At the ωB97M-V//ωB97X-D3(BJ) level, the gas-phase ion-pair formation e⁻ + FeBr2 → FeBr⁺ + Br⁻ + e⁻ (remark: not checked against measurements) shows a thermodynamic threshold energy at 0 K of 8.60 eV. At the PBE0-D3(BJ)//ωB97X-D3(BJ) level, the gas-phase dissociative electron attachment e⁻ + WCpH → WCp + H⁻ (remark: not checked against measurements; a ground state's spin is unsure; a structure keeps a stray imaginary mode) shows a thermodynamic threshold energy at 0 K of 2.85 eV. According to r²SCAN-D4//ωB97X-D3(BJ), the gas-phase DEA reaction NbF2Cl + e⁻ → NbF2⁻ + Cl (remark: not checked against measurements) has a thermodynamic threshold energy at 0 K of 3.73 eV. According to CCSD(T)//ωB97X-D3(BJ), ion-pair production in the gas phase (e + LaCl2(NCO) → LaCl2⁺ + NCO⁻ + e) (remark: not checked against measurements) has a thermodynamic threshold energy at 0 K of 7.62 eV. At the ωB97M-V//ωB97X-D3(BJ) level, the gas-phase dissociative electron attachment e⁻ + SH(NMe2) → S(NMe2)⁻ + H (remark: not checked against measurements) shows a thermodynamic threshold energy at 0 K of 1.76 eV. According to ωB97M-V//ωB97X-D3(BJ), the gas-phase dissociative ionization e⁻ + Ti(MeCp)Br3 → TiBr3 + MeCp⁺ + 2 e⁻ (remark: not checked against measurements; a ground state's spin is unsure) has a thermodynamic threshold energy at 0 K of 11.03 eV. According to B2GP-PLYP-D3(BJ)//ωB97X-D3(BJ), the dipolar dissociation (DD) channel e⁻ + TeO2Br → O⁻ + [TeOBr]⁺ + e⁻ (gas phase) (remark: not checked against measurements) has a thermodynamic threshold energy at 0 K of 9.78 eV. According to PBE0-D3(BJ)//ωB97X-D3(BJ), the gas-phase dissociative ionization e⁻ + tBu-dad → (CH3)2CNCHCHNC(CH3)3⁺ (rearranged) + CH3 + 2 e⁻ (parent molecule: 1,4-di-tert-butyl-1,4-diazabutadiene) has a thermodynamic threshold energy at 0 K of 8.10 eV. According to PBE0-D3(BJ)//ωB97X-D3(BJ), the gas-phase dissociative ionization e⁻ + ZnMe(OtBu) → ZnMe + OtBu⁺ (rearranged) + 2 e⁻ (remark: not checked against measurements) has a thermodynamic threshold energy at 0 K of 9.55 eV. At the PBE0-D3(BJ)//ωB97X-D3(BJ) level, gas-phase negative ion formation via e⁻ + SnBr3 → SnBr2 + Br⁻ (remark: not checked against measurements) shows a thermodynamic threshold energy at 0 K of -1.72 eV. According to r²SCAN-D4//ωB97X-D3(BJ), the dipolar dissociation (DD) channel e⁻ + HfF(OH)2 → F⁻ + [Hf(OH)2]⁺ + e⁻ (gas phase) (remark: not checked against measurements) has a thermodynamic threshold energy at 0 K of 10.00 eV. At the B2GP-PLYP-D3(BJ)//ωB97X-D3(BJ) level, the gas-phase dissociative ionization e⁻ + ZrCpMe → ZrMe⁺ + Cp + 2 e⁻ (remark: not checked against measurements) shows a thermodynamic threshold energy at 0 K of 10.84 eV. At the ωB97M-V//ωB97X-D3(BJ) level, dissociative electron attachment to gas-phase (LiBr)2 yielding LiBr⁻ and LiBr (remark: not checked against measurements) shows a thermodynamic threshold energy at 0 K of 1.53 eV. According to ωB97M-V//ωB97X-D3(BJ), ion-pair production in the gas phase (e + C2H5F → CH2F⁺ + CH3⁻ + e) (parent molecule: fluoroethane) (remark: not checked against measurements) has a thermodynamic threshold energy at 0 K of 12.84 eV. According to B2GP-PLYP-D3(BJ)//ωB97X-D3(BJ), gas-phase negative ion formation via e⁻ + SnH(NH2)2 → Sn(NH2)2 + H⁻ (remark: not checked against measurements) has a thermodynamic threshold energy at 0 K of 0.40 eV. At the CCSD(T)//ωB97X-D3(BJ) level, the gas-phase dissociative electron attachment e⁻ + IrF(CO) → Ir(CO) + F⁻ (remark: not checked against measurements) shows a thermodynamic threshold energy at 0 K of 0.74 eV.